Computed values

Compound & Symmetry & Case & Theory & Remark & Indium-115 isotropic HFC constant [MHz] & ¹¹⁵In dipolar hyperfine coupling T (A∥ = A_iso + 2T) [MHz] \\
\hline
c-In2O3 & - & Zn_In–H_i center, charge +1, spin 1/2, on the In site with 6 O at a mean 2.19 Å, about C1 symmetry, nucleus: In with 6 O at 2.15 to 2.26 Å, 2.26 Å from the atom with the most spin & PBEsol on HSE06 geometries & the isotropic part lacks core polarization & -61.5 & -1.55 \\
InGaZnO4 & #10 & Al_Ga–V_Zn center, Ga and Zn ordered in rows, charge -1, spin 1/2, about C1 symmetry, nucleus: In with 6 O at 2.10 to 2.26 Å, 4.64 Å from the atom with the most spin & r²SCAN on HSE06 geometries & this charge is never the stable one; the isotropic part lacks core polarization & -36.6 & 0.94 \\